Simulation summary

| formula | case | functional | remark | result |
|---|---|---|---|---|
| Al in place of one N atom 2.4 Å below the N-terminated ε-TaN(10-11) surface | - | r2SCAN+rVV10 on rescaled rev-vdW-DF2 geometries | the same calculation in rev-vdW-DF2 missed its lab check on pure metals; metastable, as a structure with a displaced host atom lies lower | substitution energy (Al taken from solid Al, N returned to gaseous NH3 minus 3/2 H2) 7.03 eV; energy of segregation from the corresponding site 4.8 Å deep to this site (negative if favorable) -1.49 eV |
| hydrogenated amorphous carbon (a-C:H) with 36% H (modelled as C96H54) | one CO2 molecule | PBE0-D3(BJ) on r2SCAN+rVV10 geometries | not checked against measurements; the glass is a bond-switching model; for the intact gas, which may also react with the glass | solution energy E_sol at the lowest-energy site (gas-phase reference, negative = bound, median over 5 simulation cells) -0.37 eV |
| Lu-terminated LuSi(010) surface, CrB structure type, atomically flat and clean | terminated with the top layer 0.63 Å above the next ((Si)) layer, (1×1) surface cell | LAK + Boltzmann transport | the same calculation in r2SCAN missed its lab check on pure metals | degree of diffuse electron scattering, 1 - p (0 when purely specular) 0.045; current-direction-averaged slope of film resistivity versus inverse thickness per surface, thick-film limit 1.84 μΩ cm nm; thickness-normalised excess resistivity Δρ·d for one surface of a thick film, current in the [001] direction 1.34 μΩ cm nm; thickness-normalised excess resistivity Δρ·d for one surface of a thick film, current in the [100] direction 2.33 μΩ cm nm; unrelaxed 1 − p, with p the Fuchs specularity parameter (0 for specular reflection) 0.042; dρ/d(1/t) per surface in the thick-film limit for specularity parameter p = 0 40.46 μΩ cm nm |
| hexagonal GaN | Ga vacancy, charge -1, spin 1, about Cs symmetry, nucleus: N with 3 Ga at 1.86 to 1.87 Å, 3.48 Å from the atom with the most spin, mean of 2 alike | r2SCAN on HSE06 geometries | - | ¹⁴N nuclear quadrupole coupling constant -1.58 MHz; integrated spin magnetization in the atom's Voronoi volume 0.106 electrons |
| formerly bare AlN(10-10) after exchanging 1.1 N per nm² for F at 3 F per N | reaction N(surface) + 3 HF(g) → 3 F(surface) + NH3(g), 0.93 nm² surface cell | rev-vdW-DF2//r2SCAN+rVV10 | not checked against measurements | average reaction energy from zero to this coverage -6.53 eV |
| the gas-phase ion-pair formation e⁻ + RhCl2(OH) → RhCl(OH)⁺ + Cl⁻ + e⁻ | - | ωB97M-V//ωB97X-D3(BJ) | not checked against measurements; a ground state's spin is unsure | thermodynamic threshold energy at 0 K 8.45 eV |
| amorphous mixed oxide of indium, gallium and zinc in the atomic proportions 1:3:2 | O atom (bonded to 2 Ga and 1 Zn at 1.84 to 1.90 Å), no defects, quench #1 | r2SCAN meta-GGA | such values missed their lab check; a learned potential made the glass | C_Q (e²qQ/h) of ¹⁷O 5.25 MHz; asymmetry ηQ of the quadrupole coupling tensor 0.38 |
| tetragonal (P42/nmc) ZrO2 with Gd on 6.25% of the cation sites and compensating vacancies on 1.56% of the O sites | clamped to the polar phase's (001) plane at +1% biaxial strain, in its own lowest orientation, one quasi-random Zr30Gd2O63 cell | DFT (PBEsol) | not checked against measurements; the tetragonal cell has distorted in this method | shortest lattice parameter of the pseudocubic cell 5.128 Å; pseudocubic lattice parameter bpc, with apc ≤ bpc ≤ cpc 5.188 Å; length of the longest pseudocubic cell edge 5.315 Å |